| compound | system | theory | minimum adsorbate–surface Ru–Al distance [Å] | minimum adsorbate–surface H–Al distance [Å] | d(Ru–P) in the adsorbate [Å] | largest F-P bond length inside the adsorbate [Å] | largest Ru-H bond length inside the adsorbate [Å] |
|---|---|---|---|---|---|---|---|
| RuH2(PF3)2 adsorbate on the aluminum-terminated (100) face of RuAl already covered by 7.4 additional aluminum atoms per square nanometer | 1.07 nm² cell | rev-vdW-DF2 | 2.56 | 1.81 | 2.22 | 1.62 | 1.70 |